r²SCAN+rVV10 predicts that tetragonal Rb2 Se4 Tl1 V1 (I-42m) has a distance to the next valence band of 0.03 eV.
r2SCAN predicts that CaMg2Ti2O7 (Imm2) has a distance to the next valence band of 0.00 eV.
r²SCAN+rVV10 gives monoclinic C<sub>10</sub>H<sub>11</sub>MnO<sub>3</sub> (P2<sub>1</sub>/m) a distance to the next valence band of 0.00 eV.
r²SCAN+rVV10 gives tetragonal Cd1 Cl6 Ge1 Sr1 (P4<sub>2</sub>nm) a distance to the next valence band of 0.00 eV.
r2SCAN predicts that monoclinic Bi1 F5 Zn1 (P2<sub>1</sub>/c) has a distance to the next valence band of 0.00 eV.
r²SCAN+rVV10 gives RbIrSe2 (P-3m1) a distance to the next valence band of 0.38 eV.
r²SCAN+rVV10 gives rhombohedral Na1 Nd1 Se2 (R-3m) a distance to the next valence band of 0.00 eV.
r²SCAN+rVV10 gives 6H-RbMgCl3 (P63/mmc) a distance to the next valence band of 0.00 eV.
r²SCAN+rVV10 gives monoclinic C<sub>7</sub>H<sub>4</sub>BClF<sub>3</sub>KO (P2<sub>1</sub>/c) a distance to the next valence band of 0.00 eV.
r2SCAN gives rhombohedral Fr1 I1 O6 Sr2 (R3) a distance to the next valence band of 0.01 eV.
r2SCAN gives tetragonal Ba1 In2 O6 Sr2 (I4mm) a distance to the next valence band of 0.11 eV.
r²SCAN+rVV10 predicts that orthorhombic Cs1 H1 Pd1 (Cmcm) has a distance to the next valence band of 0.10 eV.
r2SCAN gives rhombohedral K4 O8 Tl1 Y3 (R-3m) a distance to the next valence band of 0.20 eV.
r2SCAN gives pyrochlore Y2Ti2O7 (Fd-3m) a distance to the next valence band of 0.00 eV.
r²SCAN+rVV10 predicts that orthorhombic K2 Pd1 Po2 (Immm) has a distance to the next valence band of 0.36 eV.
r2SCAN predicts that orthorhombic Ge1 Li2 S4 Zn1 (Pna2<sub>1</sub>) has a distance to the next valence band of 0.01 eV.
r²SCAN+rVV10 gives monoclinic Cl3 K1 Pd1 (C2/m) a distance to the next valence band of 0.03 eV.
r2SCAN predicts that rhombohedral Li1 O6 Ta1 Y2 (R3) has a distance to the next valence band of 0.05 eV.
r²SCAN+rVV10 gives triclinic C<sub>12</sub>H<sub>32</sub>S<sub>2</sub>Si<sub>4</sub> (P-1) a distance to the next valence band of 0.57 eV.
r²SCAN+rVV10 gives triclinic C<sub>26</sub>H<sub>24</sub>N<sub>2</sub>NiO<sub>2</sub>S<sub>4</sub> (P-1) a distance to the next valence band of 0.25 eV.
r2SCAN gives rhombohedral Ba1 H6 Pt1 (R-3m) a distance to the next valence band of 0.00 eV.
r²SCAN+rVV10 predicts that rhombohedral Cs1 Pt2 Se3 (R-3m) has a distance to the next valence band of 0.06 eV.
r2SCAN predicts that rhombohedral Ba2 Mg1 O12 Te3 (R-3m) has a distance to the next valence band of 0.00 eV.
r²SCAN+rVV10 gives Ba2Se3 (C2/m) a distance to the next valence band of 0.42 eV.
r2SCAN predicts that monoclinic Ga2 La8 O19 Ti2 (Pm) has a distance to the next valence band of 0.00 eV.
r2SCAN gives Hf3Pt4Bi4 (I-42m) a distance to the next valence band of 0.04 eV.
r²SCAN+rVV10 gives triclinic C<sub>3</sub>H<sub>6</sub>N<sub>8</sub>Na<sub>2</sub>O<sub>4</sub> (P-1) a distance to the next valence band of 0.00 eV.
r2SCAN gives monoclinic Ac1 Br1 H2 O2 (P2<sub>1</sub>/m) a distance to the next valence band of 0.00 eV.
r²SCAN+rVV10 predicts that monoclinic C<sub>5</sub>H<sub>3</sub>ClN<sub>2</sub>O<sub>2</sub> (P2<sub>1</sub>/c) has a distance to the next valence band of 0.00 eV.
r2SCAN predicts that Tl2SrCr2O8 (R-3m) has a distance to the next valence band of 0.47 eV.
r2SCAN predicts that monoclinic F7 Hf1 Y1 (P2<sub>1</sub>) has a distance to the next valence band of 0.00 eV.
r²SCAN+rVV10 predicts that triclinic Rb1 S2 Se1 Sn1 (P-1) has a distance to the next valence band of 0.52 eV.